Computed values

We ran r2SCAN + T-matrix and Boltzmann transport on a zinc interstitial defect in beta-silicon nitride (defects of charge +2 at 1×10²⁰ cm⁻³, no scattering by free electrons or holes, mean over crystal directions) (remark: this method missed its lab check on dopants that give free carriers; the defect's scattering is probably a little low; this method makes the pure crystal's conductivity far too high; rough, as an atom is too loosely held to be harmonic) and found that its 200 K lattice thermal conductivity is 194 W/(m K), its 400 K lattice thermal conductivity is 96.8 W/(m K) and its 600 K lattice thermal conductivity is 63.7 W/(m K).
When [Al(C₂O₄)(H₂O)₄]+ in aqueous media (octahedral, singlet, ligand bound by 2 carboxyl O; ligand, in any protonation state: oxalate) is calculated with B3LYP-D4/C-PCM with no outer waters, the shortest Al–O bond distance to the ligand's carboxyl O is 1.859 Å, the Al–O(ligand carboxyl) bond length (max.) is 1.870 Å, the shortest bond distance between aluminum and an aqua ligand is 1.907 Å and the longest Al–OH2 bond length is 1.941 Å.
We ran r2SCAN+rVV10 on a free-standing (001) film of 4 cation layers cut from monoclinic (P21/c) Hf0.5Zr0.5O2 (Hf and Zr in alternate planes, with 2 H2O taken up on each face per 27 Å² cell) (remark: not checked against measurements; sensitive to the arrangement of H) and found that its mean bond length of H₂O with 1 nearest-neighbour cation at the face of higher vacuum energy is 2.37 Å and its avg. Bader charge of 1-fold cation-coordinated H₂O on the slab face with higher E_vac is 0.01 e.
When the gas-phase reaction HfCp(OEt)3 → HfCp(OEt)2 + OEt is calculated with ωB97M(2)//PBE0-D3(BJ) (remark: not checked against measurements), the ΔH_diss(298 K) of the bond is 470.1 kJ mol⁻¹.
We ran HSE06 on r2SCAN geometries on a Zn atom (bonded to 5 O; 3.94 Å from the defect) at an O vacancy holding one H (charge +1; as H on metal; the missing O was bonded to 1 In and 3 Zn; nearest metals Zn at 1.9 Å, In at 2.1 Å, Zn at 2.3 Å, Zn at 2.8 Å and Zn at 3.2 Å) in amorphous In-Zn oxide (In:Zn = 1:3) (remark: such values missed their lab check; a learned potential made the glass) and found that its C_Q(⁶⁷Zn) is 16.1 MHz.
When a vacancy on Ga's site in β-gallia [C2/m, no. 12] (tetrahedral Ga site, -3 charge state, free-carrier scattering neglected, defect concentration 1 × 10²⁰ cm⁻³, T = 300 K, RTA) is calculated with PBEsol (partly with r2SCAN force constants) + T-matrix and Boltzmann transport (remark: the same calculation in r2SCAN missed its lab check on dopants that give free carriers; the defect's scattering is probably a little low; the change in the bonds probably reaches beyond the atoms calculated; a lower structure may have been missed; this charge state may not be the stable one), the ν at 50% cumulative κL is 1.9 THz and the MFP below which phonons contribute 50% of the lattice thermal conductivity is 70 nm.
When rocksalt MgO with 1 Mg replaced by Be in a supercell of 16 formula units ((111) film at -2% biaxial strain, space group Cm, pseudocubic axes a ≤ b ≤ c) is calculated with r2SCAN+rVV10 (remark: not checked against measurements), the a-axis lattice constant is 4.129 Å, the b is 4.129 Å, the c-axis length is 4.141 Å, the V/Z is 17.65 Å³ and the largest deviation of α, β or γ from 90° is 1.3 degrees.
We ran rev-vdW-DF2 on CH₃C(CH₂)O* on Mo(110) and found that its net QTAIM charge on the adsorbate is -1.03 e, its Δφ on adsorption at 1.12 nm² per adsorbate is -0.45 eV and its highest harmonic vibrational frequency of the adsorbate is 3025 cm-1.
We ran rev-vdW-DF2 on a single Ta-for-Mo substitution 1.1 Å under the terminating Si plane of tetragonal MoSi₂(112) (remark: this method missed its lab check on pure metals) and found that its substitution energy of Ta for Mo relative to bulk Ta and bulk Mo is 0.30 eV and its energy of segregation from the corresponding site 5.0 Å deep to this site (negative if favorable) is -0.21 eV.
When rocksalt MgO with 2 Mg replaced by Be in a supercell of 16 formula units (+2% biaxially strained (111) film, modeled by one quasi-random P1 supercell) is calculated with r2SCAN+rVV10 (remark: not checked against measurements), the fraction of O character at the top of the valence band is 0.97, the O character of the CBM is 0.50, the Mg character of the CBM is 0.40 and the Be character of the CBM is 0.09.
When a Ga atom (bonded to 4 O; 3.53 Å from the defect) at an O vacancy holding one H (charge +1; as H on metal; the missing O was bonded to 2 In and 1 Ga; nearest metals Ga at 1.8 Å, In at 2.0 Å, In at 2.4 Å, Zn at 3.2 Å and Zn at 3.3 Å) in amorphous InGaZnO4 (cooled at 3 K/ps) is calculated with DFT-r2SCAN (remark: not checked against measurements; a learned potential made the glass; without the cell's charged background, about 0.2 eV higher per unit of positive charge; with the core hole its sign may differ), the initial-state Ga 1s core-level shift (CLS) from the mean Ga binding energy in the defect-free film is 0.30 eV and the initial-state Ga 1s core-level binding energy shift relative to the same atom in the defect-free structure is 0.07 eV.
When the reaction OH* + MeSO3H → O3SMe* + H2O (surface group's replacement) on α-cristobalite SiO₂(101) with single silanols (one OH per surface Si) at 4.9 per nm² (A = 1.63 nm² per surface cell) is calculated with r2SCAN+rVV10, the zero-point correction to Ea from the adsorbed state is 0.01 eV, the change in the transition-state energy on including ZPE, versus separated reactants is 0.05 eV, the ZPE contribution to the adsorption energy of the precursor state before reaction is 0.04 eV and the ZPE contribution to the overall reaction energy, with reactants and products both at infinite separation is -0.05 eV.
We ran rev-vdW-DF2 on a layer of adsorbed C5H7O2 on an Ir(211) slab (1.09 nm² cell, acac: acetylacetonate) (remark: not checked against measurements; a forced packing, past saturation) and found that its adsorbate formation energy, averaged over all adsorbates at 4.6/nm², with respect to CH₄(g), H₂O(g) and H₂(g) is 4.85 eV.
We ran optB88-vdW//rev-vdW-DF2 on Ru(cymene)(chd) adsorbed on Ru(0001) precovered with 5.7 NH per nm² (1.59 nm² cell, chd: 1,3-cyclohexadiene, cymene: p-cymene) (remark: the same calculation in rev-vdW-DF2 missed its lab check on clean surfaces; it binds differently on the clean surface) and found that its adsorption energy difference from the bare surface (positive if weaker) is 0.37 eV.
We ran CCSD(T)//ωB97X-D3(BJ) on the gas-phase dissociation MgBr(OH) → Mg(OH) + Br (remark: not checked against measurements) and found that its ΔE_diss(0 K) is 4.18 eV.
We ran DFT (LDA) on anatase TiO2 with 2 In for Ti and 1 O vacancy in 24 formula units (lowest arrangement found, stress-free, space group Pmm2, the ideal anatase cell's axes a ≤ b, single domain at 0 K and fixed strain) (remark: the same calculation in r2SCAN+rVV10 missed its lab check) and found that its isotropic average of the static dielectric tensor is 41.9, its static k-value in the a direction is 57.7, its static relative permittivity along the b axis is 44.3 and its c-axis static κ is 23.7.
When V_O–N complex near the a-HfO₂/a-In₂O₃ interface (0.0 Å into the a-HfO₂ from interface 1) is calculated with DFT-r2SCAN (remark: one site in one model; a lower structure may be missing; includes a wider rearrangement of the stack; not checked against measurements), the ΔE_pass relative to N₂ molecules, EF at mid-gap of a-In₂O₃ (negative = exothermic) is 1.89 eV and the E_reaction (passivation by NH₃, −3/2 H₂) at EF = E_midgap of a-In₂O₃, negative for exothermic is 2.88 eV.
We ran RPBE + harmonic transition-state theory on rescaled r2SCAN geometries and vibrations on migration of the oxygen interstitial in rhodium aluminide [Pm3̄m, no. 221] (P_O₂ = 1 bar, hypothetical dilute solution with compound formation suppressed) (remark: not checked against measurements) and found that its log10 P (permeability in atoms/m/s, T = 100 °C) is 6.3, its log10 P (permeability in atoms/m/s, T = 400 °C) is 11.5 and its log10 P (permeability in atoms/m/s, T = 800 °C) is 14.0.
When interstitial H in amorphous In-Ga-Zn oxide (In:Ga:Zn = 3:1:1) (168-atom sample no. 1) is calculated with r2SCAN + transition-state theory (remark: a learned potential made the glass; not checked against measurements), the H/D diffusivity ratio, DH/DD, at 100 °C is 2.0, the H/D diffusivity ratio, DH/DD, at 200 °C is 1.9, the H/D diffusivity ratio, DH/DD, at 300 °C is 1.7 and the H/D diffusivity ratio, DH/DD, at 400 °C is 1.6.
We ran r2SCAN with HSE06 band edges on a substitutional nickel impurity at the aluminum site in aluminum arsenide (remark: less sure for a partly filled d or f shell; this method missed its lab check) and found that its (0/-) level relative to the valence band maximum is 0.87 eV and its (0/-) level's depth below the conduction band minimum is 1.22 eV.
When gaseous HfCl4(PMe3) is calculated with PBE0-D3(BJ), the magnitude of the dipole moment is 6.54 D, the HOMO level is -7.64 eV, the calculated HOMO–LUMO gap is 5.93 eV, the zero-point energy (ZPE) is 313.1 kJ mol⁻¹, the standard molar entropy S°_m(298 K) is 526 J/(mol K) and the harmonic ν̃ of the most intense IR band is 363 cm-1.
We ran ωB97M-V/SMD//B3LYP-D4 on the reaction of F⁻ with the SiGe oxide cluster model SiF₃-OGe(OH)₃ that breaks the Si–O bond in aqueous solution (plus 3 explicit H2O, etchant conc. 1 M, proceeding associatively) (remark: this method missed its lab check; no saddle was found, so a constrained structure stands in for it) and found that its electronic energy of the Si–F bond-forming first transition state with respect to the separated reactants is -58.7 kJ mol⁻¹.
We ran DD-PBE0 on HSE06 geometries on a substitutional zirconium impurity at the hafnium site in monoclinic hafnium dioxide (charge -1, spin 1/2, about C1 symmetry, nucleus: Hf with 7 O at 2.03 to 2.24 Å, 3.34 Å from the atom with the most spin) (remark: hardly checked against measurements for such a metal; the orbital term is left out, and may be large; the isotropic part lacks core polarization) and found that its ¹⁷⁷Hf Fermi contact hyperfine interaction is -7.82 MHz and its axial part (A∥ − A_iso)/2 of the ¹⁷⁷Hf hyperfine tensor is 1.39 MHz.
When one Ti atom on a free-standing pristine TiS₂ monolayer with the octahedral 1T structure is calculated with HSE06+rVV10 on r2SCAN+rVV10 geometries (remark: the same calculation in r2SCAN+rVV10 missed its lab check), the binding energy at the most stable site, relative to the free atom (positive = bound) is 4.83 eV and the saddle-point energy for permeation relative to the free atom is -3.25 eV.